Calculated properties

Cu1 Fe3 Pd2 Sb3 (space group Cm) | DFT (r2SCAN) | E_form 0.0 eV per atom
Y5Si3 (space group P63/mcm) | DFT-PBE | E_form -0.7 eV per atom
Au1 Ba1 Si1 (space group P2₁3) | DFT (r2SCAN) | E_form -0.7 eV per atom
Cu3 Se2 Ta1 Te2 (space group Cmm2) | HSE06+D3 | E_form -0.4 eV per atom
AlB2-type TiB₂ (space group P6/mmm) | DFT (r2SCAN) | E_form -1.1 eV per atom; vs observed: formation enthalpy -323.8 kJ/mol, or -1.119 eV/atom (298 K)
As1 In1 O6 Ti1 (space group P3̄1c) | DFT (r2SCAN) | E_form -2.1 eV per atom
orthorhombic AgAlO₂ | DFT (r2SCAN) | E_form -2.1 eV per atom
H2 O2 Zn1 (space group P2₁/c) | r²SCAN+rVV10 | E_form -1.3 eV per atom; vs observed: H2 O2 Zn1 (amorphous): formation enthalpy -153.5 kcal/mol (291 K)
monoclinic WP₂ | DFT (r2SCAN) | E_form -0.4 eV per atom
F6 Pb1 Sn1 Sr1 (space group Aem2) | r²SCAN+rVV10 | E_form -3.1 eV per atom
Li2 O4 S1 (space group I4̄2d) | DFT (LDA) | E_form -2.2 eV per atom; vs observed: Li2 O4 S1 (β, P21/c): formation enthalpy -2.1269 eV/atom
Ag1 Pd1 Ra2 (space group Fm3̄m) | r²SCAN+rVV10 | E_form -0.3 eV per atom
As2 Co1 U1 (space group P4/nmm) | DFT (r2SCAN) | E_form -0.7 eV per atom
Br1 Cl1 Nb1 (space group F4̄3m) | HSE06+D3 | E_form -1.1 eV per atom
Ca1 Cl1 I1 (space group P4/nmm) | DFT (r2SCAN) | E_form -2.2 eV per atom
Ca2 S4 Zr1 (space group Cmmm) | DFT (r2SCAN) | E_form -2.2 eV per atom